r2SCAN+rVV10 gives a trigonal GeO2(10-10)/trigonal Er2O2Se(01-11) junction a work per unit area to separate the interface into two free surfaces of 1.43 J m⁻², a minimum atom–atom distance between film and substrate of 1.75 Å and an interface dipole potential step ΔV of 1.21 eV.